Computed values

Q: What does HSE06 hybrid DFT give for SnPbSb2O4ICl (space group Amm2) (1 + 1 superlattice)?
A: The average nearest-neighbor distance around Sn (CN = 4) is 2.350 angstrom.